DFT results

formula & symmetry & system & method & remark & result \\
\hline
rhombohedral potassium hexafluoroiridate(V) & R$\bar{3}$m, No. 166 & (11$\bar{2}$0) surface, 3.8 Å thick layer & r2SCAN meta-GGA & - & surface energy σ 0.11 J/m² \\
monoclinic AgBr$_4$ClPb$_2$ & C2/m, No. 12 & In-for-Pb substitution, 1 of 6 replaced & r2SCAN meta-GGA & - & ΔE$_{sub}$ 1.16 eV \\
Ta3Mn & P4/mmm & - & r2SCAN meta-GGA & - & atomic volume 16.2 A^3/atom \\
tetragonal Nb$_3$Si$_2$ & P4/mbm, No. 127 & (101) surface, 9.3 Å thick layer & HSE06 hybrid DFT & - & N(E) within ~0.2 eV of E$_F$ 0.432 states/eV per atom \\
tetragonal Mo$_5$NbTi$_2$ & I4/mmm, No. 139 & - & mBEEF & - & N(E) within ~0.4 eV of E$_F$ 0.952 states/eV per atom \\
Cd5STe4 & Imm2 & (100) surface, 9.0 Å film & HISS & - & calculated bandgap energy 2.57 eV \\
tetragonal Au$_{14}$CuMg & P4/mmm, No. 123 & Zn-for-Au substitution (site 4 of 5), 1 of 28 replaced & r2SCAN meta-GGA & - & unit-cell parameter a 5.788 Å; unit-cell parameter c 8.129 Å; average nearest-neighbor distance at the 12-coordinate dopant site 2.822 Å; volumetric strain based on volume per atom -0.622 % \\
tetragonal Mg$_4$O$_5$V & I4/m, No. 87 & (001) surface, 4.2 Å thick layer & DFT (PBEsol) & not the ground state & surface energy σ 1.05 J/m² \\
monoclinic Ge$_4$Sn$_3$ & Cm, No. 8 & neutral missing Ge atom (site 2 of 8), Sn-rich case, periodic cell with 42 atoms & MACE-MPA-0 (machine-learned potential) & - & formation enthalpy 0.74 eV \\
Ti2Al3 & I4/mmm & (100) surface, 4.2 Å film & DFT (PBEsol) & - & E$_{vac}$ − E$_F$ 3.81 eV \\
hexagonal Mg$_6$SrZn$_4$ & P$\bar{6}$m2, No. 187 & neutral missing Mg atom (11-fold site), pure-element reservoirs, 33-atom supercell & r2SCAN+D3(BJ)-ATM & - & formation enthalpy 1.41 eV \\
tetragonal BeCd$_2$SeTe$_2$ & I$\bar{4}$m2, No. 119 & - & r2SCAN meta-GGA & - & formation enthalpy -0.56 eV/atom \\